crystal & symmetry & case & method & calculated E$_{gap}$ [eV] \\
\hline
HfWN2 & P-6m2 & +3% biaxial strain in the (0001) plane & DFT-PBEsol & 0.00 \\